RPBE run on a Si dangling bond (backed by three C) near the interface of SiO2 on 4H-SiC(1-100), 0.2 Å into the 4H-SiC from interface 1, total charge 0, reaction: Si• + H2 → Si-H + H (remark: one path at one site in one model; the end was held apart, and is no minimum; the same calculation in HSE06 missed its lab check) finished: reaction energy (final less initial state) = 1.17 eV
HSE run on threefold-coordinated Al with a dangling bond (bonded to three N) near Si₃N₄/Al₀.₂₅Ga₀.₇₅N interfaces on polar Al₀.₂₅Ga₀.₇₅N faces, 0.7 Å into the Al0.25Ga0.75N from interface 1, the metal face, (0001), of Al0.25Ga0.75N against Si3N4, total charge 0, reaction: Al-H + H′2 → Al-H′ + HH′ (remark: one path at one site in one model; not checked against measurements) finished: reaction energy (final less initial state) = 0.00 eV
HSE run on regular Si-O bond near the interface of nitrided SiO2 on Si(001), 0.9 Å into the amorphous SiO2 from interface 1, total charge 0, reaction: among the atoms of Si-O + H2, a step that breaks H-H and forms Si-H and O-H (remark: one path at one site in one model; not checked against measurements) finished: reaction energy (final less initial state) = 2.29 eV
r²SCAN run on missing O atom near the interface of amorphous SiO₂ with amorphous InGaZnO₄, 0.7 Å into the amorphous InGaZnO4 from interface 2, total charge +1, reaction: H in the O vacancy → the vacancy + H on a nearby anion (remark: one path at one site in one model; the reactants have a lower arrangement; the products have a lower arrangement; not checked against measurements) finished: reaction energy (final less initial state) = 0.34 eV
HSE run on •Ga≡N3 defect near the interface of Si₃N₄ on polar-face GaN, 0.6 Å into the GaN from interface 1, the Ga face, (0001), of GaN against Si3N4, total charge 0, reaction: Ga-H → bare Ga + H on a nearby anion (remark: one path at one site in one model; not checked against measurements) finished: reaction energy (final less initial state) = 1.27 eV
HISS run on normal Si-O bond near the interface of a-La₂O₃ on a-SiO₂, 2.7 Å into the amorphous SiO2 from interface 1, total charge 0, reaction: Si-O + a free H atom → Si• + H-O (remark: one path at one site in one model; an end point may not be fully relaxed; may include a change elsewhere in the stack; the path dips below its end; not checked against measurements) finished: reaction energy (final less initial state) = -0.20 eV
r2SCAN+rVV10 run on normal Al-O bond near the interface of a-Al₂O₃ on a-InGaZnO₄, 0.8 Å into the amorphous Al2O3 from interface 2, total charge 0, reaction: Al-O + H2 → Al-H + H-O (remark: one path at one site in one model; not checked against measurements) finished: reaction energy (final less initial state) = 0.56 eV
HSE run on V_O defect in the interface region of Al₂O₃ on GaN(0001), 1.1 Å into the amorphous Al2O3 from interface 2, the N face, (000-1), of GaN against Al2O3, total charge 0, reaction: among the atoms of the O vacancy + H2, a step that breaks O-Al, Al-O, Al-Al, Al-H and O-H and forms Al-O, Al-H, Al-H, Al-O, Al-H, Al-O and Al-H (remark: one path at one site in one model; the start differs between HSE06 and r2SCAN; not checked against measurements) finished: reaction energy (final less initial state) = -1.74 eV